cubic La (100)/WC (10-11); r2SCAN+rVV10; interfacial work of separation: 3.24 J/m2; shortest interatomic distance across the interface: 2.65 Å; work function difference (film minus the substrate): -1.36 eV
CuAlSe2 (110)/YPtSb (110); r2SCAN+rVV10; interfacial work of separation: 1.05 J/m2; shortest interatomic distance across the interface: 2.37 Å; dipole-induced potential shift at the interface: 0.913 eV
HfN (100)/ScN (100); r2SCAN+rVV10; shortest interatomic distance across the interface: 2.16 Å; dipole-induced potential shift at the interface: -0.929 eV
KO (110)/CuInSe2 (110) interface; r2SCAN+rVV10 with HSE06 band edges; band offset VBM(film) − VBM(substrate): -0.183 eV; band offset CBM(film) − CBM(substrate): 3.31 eV
I-4 Ni3P(110) on Fd-3m Si(110); r2SCAN+rVV10; shortest interatomic distance across the interface: 2.22 Å; dipole-induced potential shift at the interface: -0.0681 eV
Tc (10-10)/KDyS2 (10-14); r2SCAN+rVV10 with HSE06 band edges (remark: this method failed a lab check: a barrier's change between two metals on one substrate; 4f levels left out); n-type barrier height: 0.753 eV; p-type barrier height: 2.41 eV
Fm-3m Ag(111) on Fm-3m Rb2PtCl6(111), fit 3; r2SCAN+rVV10 with HSE06 band edges (remark: this method failed a lab check: a barrier's change between two metals on one substrate); n-type barrier height: 0.713 eV; p-type barrier height: 2.30 eV
NdS (100)/TiO2 (100) (P42/mnm); r2SCAN+rVV10; shortest interatomic distance across the interface: 2.30 Å; dipole-induced potential shift at the interface: -3.16 eV
Pnma Ca2GeO4(010) on P63mc ZnO(11-20), fit 2; r2SCAN+rVV10 with HSE06 band edges; band offset VBM(film) − VBM(substrate): -1.13 eV; band offset CBM(film) − CBM(substrate): 1.80 eV
Zr3GeO8 (001)/Lu2O3 (100); r2SCAN+rVV10; interfacial work of separation: 1.99 J/m2; shortest interatomic distance across the interface: 2.13 Å; dipole-induced potential shift at the interface: 0.00146 eV
Ir(111) on NaCl(001) (rock salt structure); r2SCAN+rVV10 with HSE06 band edges; n-type barrier height: 3.56 eV
Cu2MgSiS4 (110)/Ca4As2O (001); r2SCAN+rVV10; interfacial work of separation: 0.645 J/m2; shortest interatomic distance across the interface: 2.41 Å; dipole-induced potential shift at the interface: 0.824 eV
interface between Au (111) and Ga2O3 (010) (β-gallia type); r2SCAN+rVV10; metal–substrate distance: 2.21 Å
RbLaS2 (10-14)/CuInSe2 (110) interface; r2SCAN+rVV10 with HSE06 band edges; band offset VBM(film) − VBM(substrate): -0.798 eV; band offset CBM(film) − CBM(substrate): 1.89 eV
BiTeI/HfSeS bilayer; r2SCAN+rVV10; areal binding energy: 11.7 meV/Å^2; d_int: 3.51 Å; interface dipole (ID): -0.0435 eV
R-3m Ba3Nb2O8(01-12) on P4/nmm ThOS(001); r2SCAN+rVV10; interfacial work of separation: 0.932 J/m2; shortest interatomic distance across the interface: 2.37 Å; dipole-induced potential shift at the interface: -2.17 eV